Simulation summary

a free-standing (001) slab of polar orthorhombic (Pca21) ZrO$_{2}$ with 6 cation layers (polar axis c, 1×2 cell, with 2 × (OH⁻ added on the positive face and H⁺ added on the negative face), doped with 2 Y for Zr and 1 O vacancy per 53 Å² cell, dopants in the middle layers) was studied in r2SCAN+rVV10 (remark: not checked against measurements; the doped film is only metastable), where its layer-resolved mean bond-vector change on doping, cation layer 1 from the positive polar surface equals 0.02 Å, its layer-resolved mean bond-vector change on doping, cation layer 2 from the positive polar surface equals 0.05 Å, its layer-resolved mean bond-vector change on doping, cation layer 3 from the positive polar surface equals 0.17 Å, its layer-resolved mean bond-vector change on doping, cation layer 4 from the positive polar surface equals 0.34 Å, its layer-resolved mean bond-vector change on doping, cation layer 5 from the positive polar surface equals 0.53 Å and its layer-resolved mean bond-vector change on doping, cation layer 6 from the positive polar surface equals 0.49 Å.
Within r2SCAN+rVV10, a free-standing (001) film of 6 cation layers cut from antipolar orthorhombic (Pbca) Hf0.5Zr0.5O2 (indexed on a 10.0 × 5.2 × 5.1 Å cell, Hf and Zr in alternate planes, bare, doped with 2 La for Hf and 1 O vacancy per 53 Å² cell, dopants in the middle layers) (remark: not checked against measurements; the doped film is only metastable) is found to have a mean Δ bond vector, doped vs undoped, cation layer 1 from the surface, symmetrized over both faces of 0.11 Å, a mean Δ bond vector, doped vs undoped, cation layer 2 from the surface, symmetrized over both faces of 0.24 Å and a mean Δ bond vector, doped vs undoped, cation layer 3 from the surface, symmetrized over both faces of 0.39 Å.